DFT results

| compound | symmetry | system | method | remark | ΔHf [eV per atom] |
|---|---|---|---|---|---|
| trigonal MgYAlGe2 | P3m1 | - | r2SCAN+SOC | doubtful: it includes the strain energy of another functional's geometry | -0.59 |
| tetragonal Ti3Si2 | P4/mbm | - | SOGGA | - | -0.89 |
| VW8 | I4/mmm | - | MACE-MPA-0 (machine-learned potential) | - | -0.05 |
| monoclinic Bi3SbS2Se4 | Pm | - | HSE06+D3(BJ) | - | -0.41 |
| tetragonal Sr4Li3AgTe4F4 | I-42m | - | GAM | doubtful: it includes the strain energy of another functional's geometry | -1.99 |
| monoclinic Cs2ZnSnTe3Se | Cm | - | PET-OMat-S (machine-learned potential) | - | -0.70 |
| orthorhombic TaWS4 | Pmmn | - | r2SCAN+D3(BJ) | - | -1.13 |
| TiNb3CN3 | R3m | - | optB88-vdW | doubtful: it includes the strain energy of another functional's geometry | -1.25 |
| tetragonal Ca2Pd3 | P4/mbm | - | r2SCAN+SOC | doubtful: it includes the strain energy of another functional's geometry | -0.63 |
| monoclinic YScNb3C4 | Cm | - | PET-OMAD-S (machine-learned potential) | - | -0.63 |
| orthorhombic ZnCd3SSe2Te | Amm2 | - | GGA-PBEsol | - | -0.50 |
| triclinic Sc2GeTe4 | P-1 | - | GGA-PBEsol | doubtful: it relaxed to a cell whose proportions differ from the given one's by over 8% | -0.87 |
| monoclinic In3AlGaP2As3 | Pm | - | HSE | - | -0.40 |
| hexagonal TiAl2 | P6_3/mmc | - | PET-OMAD-S (machine-learned potential) | - | -0.34 |
| rhombohedral ZnInAsSe | R3m | - | PET-MAD-S 1.6+D3(BJ) (machine-learned potential) | - | -0.56 |
| monoclinic Hf3S4SeTe | Cm | isolated sheet, 1-layer slab | DFT-LDA | doubtful: it includes the strain energy of another functional's geometry | -1.43 |
| hexagonal ordered HfAs0.5P0.5 | P6_3/mmc | - | SCAN+rVV10 | doubtful: it includes the strain energy of another functional's geometry | -1.30 |
| monoclinic V2Mo5 | C2/m | - | PET-OMAD-S (machine-learned potential) | - | -0.11 |
| orthorhombic ordered AlAs0.6Sb0.4 | Imm2 | - | r²SCAN | - | -0.46 |
| orthorhombic V2RhPt3 | Pmm2 | - | HSE | doubtful: it includes the strain energy of another functional's geometry | -0.59 |
| tetragonal In2GaAlTe4 | I-42m | - | r2SCAN+SOC | doubtful: it includes the strain energy of another functional's geometry | -0.40 |
| orthorhombic PdAg5 | Cmmm | - | GGA-PBEsol | - | -0.04 |
| tetragonal Li4Ti4Pt4Al3Ga | I4mm | - | GGA-PBEsol | - | -0.53 |
| orthorhombic SrAuGa2Sn | Imm2 | - | PBEsol+D3(BJ) | doubtful: it includes the strain energy of another functional's geometry | -0.57 |
| hexagonal Mo4Co3 | P6/mmm | - | GGA-PBEsol | - | -0.02 |
| monoclinic Ga8TeSe3S4 | Cm | - | rVV10 | - | -0.60 |
| B3AlNAsP2 | Pm | - | r²SCAN | - | -0.40 |
| Ba4Cu3AuAs4 | Imm2 | - | r²SCAN | - | -0.96 |
| tetragonal CaAu2GaAl | P4/nmm | - | GGA-PBEsol | - | -0.63 |
| tetragonal Ba4MgCuGe4O14 | P-4 | - | r²SCAN | - | -2.43 |
| monoclinic CaCdFe2Ge4O12 | C2 | - | r²SCAN | - | -1.88 |
| monoclinic InAt3 | C2/m | - | r2SCAN+SOC | doubtful: it includes the strain energy of another functional's geometry | -0.39 |